Computed values

Q: What does r2SCAN ΔSCF give for an O atom (of a hydroxyl; neighbours In at 2.24 Å (which has 6 O), In at 2.32 Å (3 O), In at 2.38 Å (6 O); H at 0.984 Å; 0.98 Å from the defect) at interstitial H (charge -1; as a hydroxyl; nearest metals In at 2.4 Å, In at 2.5 Å, In at 2.6 Å, In at 2.9 Å and In at 3.1 Å) in amorphous indium gallium zinc oxide with an atomic ratio of In:Ga:Zn = 10:1:1 (remark: a learned potential made the glass; it may ionize in a larger cell; metals trap two of the electrons, and in HSE06 such forms are almost never as stable as charge +1; without the cell's charged background, about 0.2 eV higher per unit of positive charge)?
A: The core-electron binding energy shift ΔCEBE of O 1s from the O mean in the defect-free film is 1.23 eV.

Q: What does DFT-r2SCAN give for the copper–vacancy pair in face-centered cubic Au (in the lowest-lying minimum on its diffusion path) (remark: a rival form or path lies close; the same calculation in PBEsol missed its lab check)?
A: The lowest eigenvalue of the elastic dipole tensor (positive for lattice expansion) is -12.6 eV, the median of the three elastic dipole tensor eigenvalues (positive when the crystal tends to expand) is -12.5 eV and the elastic dipole tensor, max. principal value (> 0 for expansion) is -12.5 eV.

Q: What does HSE06 on r2SCAN geometries give for a Ga atom (bonded to 4 O; 2.89 Å from the defect) at an O vacancy (charge +2; the missing O was bonded to 2 In, 1 Ga and 1 Zn; nearest metals In at 2.3 Å, In at 2.3 Å, Zn at 2.5 Å, Ga at 2.9 Å and Ga at 3.2 Å) in InGaZnO4 in the amorphous state (remark: such values missed their lab check; a learned potential made the glass)?
A: The C_Q (e²qQ/h) of ⁷¹Ga is 29.5 MHz.

Q: What does r2SCAN-D4/SMD//B3LYP-D4 with no outer waters give for the aqueous equilibrium [Fe(C2O4)(H2O)4]⁺ + C2O4²⁻ ⇌ [Fe(C2O4)2(H2O)2]⁻ + 2 H2O (ligand, in any protonation state: oxalate) (remark: the same calculation in ωB97M-V/SMD missed its lab check; the method's mean absolute error on like measurements is 8.8 log units)?
A: The log10 of the association constant at 25 °C is 21.0.

Task: estimate the DFT-r2SCAN result for amorphous In_5Sc_1O_x (remark: a learned potential made the glass; not checked against measurements).
Answer: In–O bond length (mean) 2.192 Å, Sc–O bond length (mean) 2.135 Å, average coordination number of In 5.66, average coordination number of Sc 5.75 and average coordination number of O 3.78

Task: estimate the HSE06 (relaxed in HSE06) result for oxygen vacancy in amorphous indium–zinc oxide (In:Zn atomic ratio 1:1) (mean across samples) (remark: a learned potential made the glass; not checked against measurements).
Answer: long-range diffusion barrier relative to the most stable site, q = +2 1.25 eV

Q: What does a mean-field microkinetic model on optB88-vdW//rev-vdW-DF2 (worse than guessing on published processes) give for the Ti(CH3CH(CH3)O)4/purge/Al(C2H5)3/purge thermal ALD process for Al3Ti on Al3Ti(110) (Al termination) (doses: 10 Pa for 2 s then 100 Pa for 10 s, with 5 s purges) (remark: this model missed its lab check; the model has no sink for the precursor's carbon, so any that stays limits growth; saturation is unsure, as dense layers rebuild the surface; no growth of Al3Ti, with solid TiC favoured; that may be false, as this functional puts deposition too far uphill)?
A: The net areal density of Al atoms added per cycle at 200 °C is 0.00 atoms/nm², the net areal density of Ti atoms added per cycle at 200 °C is 0.00 atoms/nm², the net areal density of Al atoms added per cycle at 300 °C is 0.00 atoms/nm² and the net areal density of Ti atoms added per cycle at 300 °C is 0.00 atoms/nm².

Task: estimate the r2SCAN+rVV10 result for a substrate-free Hf0.5Zr0.5O2 film with a thickness of 12 cation layers, cut parallel to the (101) plane of the polar Pca21 crystal (polarization along c, alternating Hf and Zr planes, 1 F⁻ adsorbed on the positive surface and as many O replaced by F on the negative surface per 37 Å² cell) (remark: not checked against measurements).
Answer: ECN of cation layer 7 from the P+ surface 6.8, ECN of cation layer 8 from the P+ surface 6.8, ECN of cation layer 9 from the P+ surface 6.7, ECN of cation layer 10 from the P+ surface 6.8, ECN of cation layer 11 from the P+ surface 6.6 and ECN of cation layer 12 from the P+ surface 5.1

Task: estimate the LAK on r2SCAN geometries result for a Ga atom (bonded to 4 O; 2.88 Å from the defect) at interstitial H (charge -1; as H on metal; nearest metals Zn at 1.6 Å, Zn at 1.8 Å, Ga at 2.8 Å, Ga at 2.9 Å and Ga at 3.1 Å) in amorphous gallium-zinc oxide (1:2 Ga:Zn) (remark: such values missed their lab check; a learned potential made the glass; usually not the lowest form at this charge).
Answer: C_Q (e²qQ/h) of ⁷¹Ga -10.2 MHz

Q: What does PBEsol ΔSCF on r2SCAN+rVV10 geometries give for a C atom (in a molecule with no bond to the surface; bonded to 3 H and Si; one of 3 alike) of intact adsorbed SiMe3(OEt) on hydroxylated α-cristobalite SiO2(101) (single silanols, 4.9 OH/nm²) (surface coverage 0.61 nm⁻²) (remark: its lab check passed, but had no case like this)?
A: The C 1s XPS binding energy referred to the vacuum level of the surface before adsorption and calibrated to a single measured peak is 289.70 eV.

Task: estimate the r2SCAN+rVV10 result for the reaction Al* + 3 F* + pyridine(g) → Al vacancy + AlF3(py)(g) (py = pyridine) at a top Al atom (originally bonded to 3 O and 3 F) on fluorinated α-Al2O3(0001), with 15.3 F per nm² (1.37 nm² cell) (remark: not checked against measurements).
Answer: overall reaction energy per removed atom 2.85 eV

Task: estimate the DFT-HSE06 result for tetragonal Ir2LaAs2 (P4/nmm, No. 129) (r2SCAN-optimized geometry).
Answer: resistivity–mean free path product for transport along a, constant-λ approximation 17.8 ×10⁻¹⁶ Ω m², (ρ₀λ)_c, constant mean free path 36.1 ×10⁻¹⁶ Ω m² and ρ0λ from the directionally averaged conductivity in the constant-mean-free-path approximation 21.5 ×10⁻¹⁶ Ω m²

Task: estimate the ωB97M-V/SMD//B3LYP-D4 result for the aqueous cleavage of the Ge-S bond of GeH2(OH)-SGeH3 (a cluster model of GeS2) by HF (3 further explicit waters, etchant at 1 mol/L, associative path) (remark: this method missed its lab check; the change with temperature is unreliable).
Answer: largest free energy barrier at 80 °C measured from the reactants or any preceding minimum 81.4 kJ mol⁻¹ and log10 of the per-bond transition state theory rate in s⁻¹ at 80 °C in 1 M etchant 0.8

Task: estimate the LAK on r2SCAN geometries result for an In atom (bonded to 6 O; 3.99 Å from the defect) at an O vacancy holding one H (charge -1; as H on metal; the missing O was bonded to 3 In and 1 Zn; nearest metals Zn at 1.7 Å, In at 2.1 Å, In at 2.4 Å, In at 2.5 Å and In at 3.5 Å) in amorphous indium gallium zinc oxide with an atomic ratio of In:Ga:Zn = 3:1:2 (remark: such values missed their lab check, which had only other elements; a learned potential made the glass; it may ionize in a larger cell; metals trap two of the electrons, and in HSE06 such forms are almost never as stable as charge +1).
Answer: indium-115 quadrupolar coupling C_Q 59 MHz

Task: estimate the CCSD(T)//PBE0-D3(BJ) result for the gas-phase reaction [Ge(OH)2]2 → 2 Ge(OH)2 (remark: not checked against measurements).
Answer: enthalpy of dissociation at 298 K 88.5 kJ mol⁻¹

Q: What does harmonic transition-state theory on r2SCAN+rVV10//rev-vdW-DF2 give for the surface step AlH2* + CoCl2* → AlH2Cl* + CoCl* on the Al/Co-terminated (110) face of CoAl (remark: the same calculation in rev-vdW-DF2 missed its lab check on barriers; the energy of spin polarization is rev-vdW-DF2's; may be too high, as its change with spin is borrowed; the saddle is only one stage's, and another may be higher; DFT didn't follow the whole path; the slab's lower magnetic state isn't used)?
A: The log10 of the site-normalized forward rate constant in s⁻¹ at unit coverages, 200 °C is 9.6, the log10 of the site-normalized forward rate constant in s⁻¹ at unit coverages, 300 °C is 10.1 and the log10 of the site-normalized forward rate constant in s⁻¹ at unit coverages, 400 °C is 10.5.

Task: estimate the transition-state theory on optB88-vdW//r2SCAN+rVV10 (no better than guessing on published processes) result for the initial uptake of bis(ethylcyclopentadienyl)ruthenium after the inhibitor benzaldehyde (100 Pa; a full layer wherever it stays) on bare Ru(0001) versus methylated amorphous SiO2 (a model of SiOCH), with 2.8 Si-CH3 and 1.4 OH per nm² (precursor at 10 Pa) (remark: r2SCAN+rVV10 missed its lab check on sticking probabilities; first steps on ideal surfaces, not a film's selectivity; one patch of a glass that a learned potential made; the limits are for a further step that takes 1 s or no time; the slab may have a lower form; this approach missed its lab check on selectivity; uptake on Ru(0001) is rough; uptake on SiOCH is rough).
Answer: minimum log10 ratio of the uptake rate on Ru(0001) to that on SiOCH at 150 °C -0.6 and upper end of the range of log10(rate on Ru(0001) / rate on SiOCH) for uptake at 150 °C 3.1

Task: estimate the RPBE ΔSCF on r2SCAN+rVV10 geometries result for a Cl atom (in Cl3OW; bonded to W) of reacted WOCl4 (split into Cl3OW (on Al and Ru) and Cl (on Al and Ru)) on clean (110)-oriented RuAl surface (surface coverage 1.00 nm⁻²) (remark: its lab check passed, but had no case like this; other products may be lower).
Answer: Cl 2p3/2 core-electron binding energy (CEBE) from EF on a scale anchored to one measured line 198.62 eV

Q: What does r2SCAN+rVV10 give for the band of the As-H stretch of AsH bonded to Al and C (one mode per cell) at the reacting site after the step AsH2C(CH3)3(g) → AsHC(CH3)3* + H* (at two bonded surface atoms (bare Al and bare As)) on clean AlAs(110) (1.4 nm² cell) (remark: the product may have lower forms)?
A: The average length of the bonds undergoing the stretching vibration is 1.519 Å and the Cartesian force constant of the bonded pair projected onto the bond axis is 16.5 eV/Å².

Task: estimate the one-shot HSE06 on r2SCAN+rVV10 orbitals and geometries result for a freestanding (-101)-oriented monoclinic HfO2 (P21/c) thin film with a thickness of 8 cation layers (with 1 × (2 N in place of 3 O) per side per cell, in-plane cell area 35 Å²) (remark: not checked against measurements).
Answer: surface energy γ (mean of both faces, relative to the crystal and free NH3 and H2O at 0 K) 3.32 J m-2, ΔE vs. bulk m-phase (P21/c) and free NH3 and H2O at 0 K 897.4 meV per cation, reaction energy per 3 O replaced by 2 N in the bare film, consuming NH3 and releasing H2O (negative if favorable) 3.991 eV and ΔIP vs. bare film (bulk VBM reference, mean of both surfaces) -0.02 eV

Q: What does optB88-vdW//rev-vdW-DF2 give for the reaction CNH* → NH* + C* on N/Ti-terminated TiN(100) (remark: not checked against measurements)?
A: The reaction energy at infinite separation of the adsorbed species is 0.89 eV.

Q: What does RPBE//r2SCAN+rVV10 give for the etch step Cl2(g) → Cl (held as an anion, near the surface but with no covalent bond to it) + Cl (on the site's own Ge and its neighbour Si), with the surface's Ge-Si (the named bond) parted (the first reaction of Cl2 near the Ge-Si dimer bond of (*Si)2(*SiCl)GeCl) on Si0.5Ge0.5(100)-(2×1), with one Cl on each dimer atom (four-coordinate silicon site, initial bond distances 2.04 Å to chlorine and 2.38, 2.39 and 2.46 Å to germanium, 1.22 nm² cell) (remark: not checked against measurements; one random arrangement of the alloy)?
A: The ΔE_ads before reaction (negative if bound) is 0.12 eV and the reaction energy relative to the separated reactants is 0.72 eV.

Task: estimate the ωB97M-V without VV10//ωB97X-D3(BJ) result for gaseous GeMe(vinyl) (name: methyl(vinyl)germanium) (remark: not checked against measurements).
Answer: rotationally averaged electronic polarisability in the static limit 11.3 Å³

Q: What does r2SCAN+rVV10 give for the reaction OH* + AcOH → OAc* + H2O (AcOH = acetic acid) on β-Si3N4(0001) surface terminated with 6.0 OH nm⁻² and 6.0 NH nm⁻² (A = 1.50 nm² per cell) (remark: the slab has a lower form)?
A: The Si–O bond length of the newly formed bond in the product is 1.68 Å.

Task: estimate the rev-vdW-DF2 result for solid Co(C13H15)2 (C13H15 has SMILES CC(C)(C)[c-]1ccc2ccccc21) (P21/c phase, molecular solid, 2 formula units in each primitive cell).
Answer: average length of the Co–C bonds 2.112 Å, intermolecular d_min(C···H) 2.68 Å, shortest H···H contact between neighboring molecules 2.18 Å and shortest C···C contact between neighboring molecules 3.59 Å

Task: estimate the DFT-r2SCAN result for interstitial Ir in 4H-SiC (P63mc) (net spin 0 μB at charge +3 and 1 μB at charge +2) (remark: one charge is never the lowest (negative U); such energies were too low in their lab check).
Answer: vertical luminescence energy for conduction-band electron capture, initial defect charge +3 1.38 eV, E_opt (vertical), electron photoionization to the conduction band from charge +2 2.18 eV, vertical transition energy for radiative hole capture, initial charge state +2 0.43 eV and vertical photoionization energy for hole emission from charge state +3 1.23 eV

Task: estimate the PBE0-D3(BJ)//ωB97X-D3(BJ) result for the gas-phase dissociative electron attachment e⁻ + nacnac → CH3NC(CH3)CHC(CH3)NCH2 + H⁻ (parent molecule: the neutral radical of the N,N'-dimethyl-2,4-pentanediiminato ligand) (remark: not checked against measurements).
Answer: thermochemical threshold Eth(0 K) 1.62 eV

Task: estimate the RPBE + transition-state theory with r2SCAN vibrations result for the Ti adatom on the Si/Ti-terminated (010) surface of FeB-type TiSi (ideal truncation of the bulk crystal) (remark: the same calculation in r2SCAN missed its lab check on pure metals' adatoms; its lowest form is Ti on Si's site plus Si adatom; may not be converged with the cell's size; uses lower magnetic states in which it wasn't relaxed; this ideal face wouldn't be stable in equilibrium).
Answer: base-10 logarithm of the defect diffusion coefficient (cm²/s) parallel to [001] at 300 °C -16.0, log10 of the surface diffusion coefficient for mass transport times layer thickness, δD_s in cm³/s, at 100 °C along [001] for the stoichiometric crystal -45.0, log10 of the surface diffusion coefficient for mass transport times layer thickness, δD_s in cm³/s, at 300 °C along [001] for the stoichiometric crystal -32.1 and log10 of the surface diffusion coefficient for mass transport times layer thickness, δD_s in cm³/s, at 400 °C along [001] for the stoichiometric crystal -28.5

Q: What does r2SCAN+rVV10 give for a (001)-cut slab of alpha-PbO2-type GeO2 (Pbcn) with 6 cationic layers and vacuum on both sides (Miller indices referred to a 4.3 × 5.3 × 4.8 Å cell, clean surface) (remark: this method missed its lab check)?
A: The interlayer relaxation between cation layers 1 and 2 relative to the bulk (numbered from the surface, averaged over both faces) is 1.9 %, the interlayer relaxation between cation layers 2 and 3 relative to the bulk (numbered from the surface, averaged over both faces) is 0.7 % and the interlayer relaxation between cation layers 3 and 4 relative to the bulk (numbered from the surface, averaged over both faces) is -0.3 %.

Task: estimate the r2SCAN+rVV10 result for the reaction O-H* + HfCp2Me2 → O-Hf(C5H5)2Me* + CH4 (HfCp2Me2 = bis(cyclopentadienyl)dimethylhafnium) on Mo native oxide, modeled as a-MoO3 with 4.1 OH/nm² (A = 1.46 nm² per cell) (remark: this method missed its lab check on barriers; from a constrained structure, not a true saddle; one patch of a glass that a learned potential made).
Answer: transition-state energy relative to the adsorbed state 0.58 eV and TS energy relative to separated reactants -0.33 eV

Q: What does optB88-vdW//rev-vdW-DF2 give for Me-amd adsorbed on Ni/Si-terminated NiSi(010) (axes b < a < c) (Me-amd: N,N'-dimethylacetamidinate) (remark: the same calculation in rev-vdW-DF2 missed its lab check)?
A: The energy of formation from CH4(g), NH3(g) and H2(g) is 2.08 eV.

Task: estimate the RPBE result for Al (Fm-3m) (in shear on (110) along [1-10], other stresses relaxed).
Answer: shear force per unit deformed area at 1.4% shear strain 0.35 GPa, shear force per unit deformed area at 3.5% shear strain 0.88 GPa, shear force per unit deformed area at 7% shear strain 1.79 GPa, shear force per unit deformed area at 10.5% shear strain 2.66 GPa, shear force per unit deformed area at 14% shear strain 3.52 GPa and shear force per unit deformed area at 17.5% shear strain 4.45 GPa